First-principles data

| Compound | Symmetry | System | Functional | Shortest N-Co interatomic distance [Å] | Distance from N to the nearest ideal Co lattice site [Å] | N jump distance [Å] |
|---|---|---|---|---|---|---|
| cubic cobalt | Fm-3m | interstitial N (N_i) diffusion, FM, at the highest saddle point for 3D diffusion, N coordinated by 4 Co | RPBE | 1.73 | 1.46 | 1.53 |